{"compound": "orthorhombic TaMn₂B₄", "space_group": "Immm", "system": "phosphorus substituting for boron (P(B)) (3-fold site), 1 out of 20", "method": "r²SCAN", "remark": "doubtful", "energy of substitution [eV]": 3.07}